DFT results

N on O's site with added H near the interface of amorphous Al2O3 on β-Ga2O3(-201), 5.9 Å into the β-Ga2O3 from interface 1
functional: DFT (r2SCAN)
remark: one site in one model; shallow levels aren't counted; its depth differs with its charge
ground-state charge q at the p-type limit (EF = VBM) of β-Ga₂O₃: 1 e
equilibrium charge state for EF at EC of β-Ga₂O₃: 0.00 e

O vacancy with 2 N in place of 2 O beside it near the interface of amorphous SiO2 on β-Ga2O3(-201), 1.0 Å into the β-Ga2O3 from interface 1
functional: DFT (r2SCAN)
remark: one site in one model; shallow levels aren't counted; involves a charge at which two N have bonded as N2 or its anion; the defect moves or rebonds away from this site; includes a wider rearrangement of the stack
ground-state charge q at the p-type limit (EF = VBM) of β-Ga₂O₃: 4 e
equilibrium charge state for EF at EC of β-Ga₂O₃: 0.00 e